First-principles data

DFT-PBEsol gives Cu₂GaBSe₄ [I-4] a frequency of the lowest Γ-point optical mode (negative values denote imaginary frequencies) of 65.17 cm-1.
PET-OMat-S (machine-learned potential) gives PbSiGe2 [R3m] a frequency of the lowest Γ-point optical mode (negative values denote imaginary frequencies) of 39.89 cm-1.
MACE-MPA-0 (machine-learned potential) gives CaEu [P-6m2] a frequency of the lowest Γ-point optical mode (negative values denote imaginary frequencies) of 59.25 cm-1.
PET-OMat-S+D3(BJ) (machine-learned potential) predicts that Hg₃Zn₂SeTe₄ [Cm] has a frequency of the lowest Γ-point optical mode (negative values denote imaginary frequencies) of 17.20 cm-1.